{"formula": "AgReO4", "sg": "Cmcm", "xc": "DFT-r2SCAN", "static permittivity behind the polarons": 5.3}
{"formula": "HfSc2Se4", "sg": "P2/c", "case": "wavelength: 633, thickness: 200", "xc": "r2SCAN+rVV10", "redness a*": -8, "yellowness b*": -8, "chroma C*": 11, "share of sunlight that a flat surface absorbs [%]": 60, "transmittance of daylight through a film 200 nm thick [%]": 3, "width of the hyperbolic range of photon energy [eV]": 0.00}
{"formula": "LiSbTe2", "sg": "R-3m", "xc": "r2SCAN+rVV10", "lowest optical vibration at Γ [cm⁻¹]": 40, "highest vibration at Γ, with the longitudinal shift [cm⁻¹]": 270}
{"formula": "YCu3Ga2", "sg": "Cmmm", "xc": "isotropic Eliashberg theory in PBEsol", "superconducting temperature by isotropic Eliashberg theory [K]": 0.1}
{"formula": "RhIrO4", "sg": "Cmmm", "xc": "DFT-r2SCAN", "share of sunlight that a flat surface absorbs [%]": 64, "transmittance of daylight through a film 200 nm thick [%]": 2}
{"formula": "GeSnTe2", "sg": "R3m", "case": "temperature: 600, bands: hse06, carriers: holes, doping: 19", "xc": "perturbation theory (r2SCAN)", "electronic permittivity, as AMSET was given it": 40.0}
{"formula": "Ge2MgO8Sr3", "sg": "C2/c", "xc": "r2SCAN, averaged at 300 K", "mean hole mass [mₑ]": 5.16}
{"formula": "Mg3MoN4", "sg": "I-43m", "xc": "DFT-r2SCAN", "volume [Å³ per atom]": 10.1}
{"formula": "KAlGeO4", "sg": "I-4", "xc": "DFT-r2SCAN", "bulk modulus [GPa]": 51}
{"formula": "molybdenum diselenide", "sg": "P31m", "xc": "HSE06, on the structure from r2SCAN+rVV10", "electronic permittivity in HSE06": 16.16, "experiment": "MoSe2 (2H, P63/mmc): electronic permittivity 17.1 (in the basal plane, infrared reflectivity)"}
{"formula": "alpha-AlBO4Pb", "case": "temperature: 300", "xc": "Boltzmann equation in r2SCAN", "mean lattice thermal conductivity at 300 K by the Boltzmann equation in r2SCAN [W/(m K)]": 4.84, "lattice thermal conductivity in r2SCAN at 300 K in the worst direction [W/(m K)]": 3.98, "ratio of the lattice thermal conductivity in r2SCAN at 300 K in the best direction to that in the worst": 1.5, "mean width of the phonons, as a share of their frequency, in r2SCAN at 300 K [%]": 1.8, "share of the lattice thermal conductivity that is tunnelling between modes at 300 K by the Boltzmann equation in r2SCAN [%]": 10}
{"formula": "Cs3P7", "sg": "P41", "xc": "DFT-r2SCAN", "formation energy [eV per atom]": -0.56}